crystal & case & theory & remark & ²H QCC (C_Q) [MHz] & EFG asymmetry parameter η \\
\hline
amorphous InGaZnO$_{4}$ (a-InGaZnO$_{4}$) & H atom (neighbours Ga at 1.57 Å (which has 3 O); nearest O at 2.62 and 2.77 Å) at an O vacancy holding one H (charge +1; as H on metal; the missing O was bonded to 1 In, 1 Ga and 2 Zn; nearest metals Ga at 1.9 Å, In at 2.3 Å, Zn at 2.6 Å, Zn at 3.1 Å and In at 3.6 Å) & LAK on r²SCAN geometries & such values missed their lab check, which had only other elements; a learned potential made the glass; includes a lasting rearrangement of the glass & 0.076 & 0.13 \\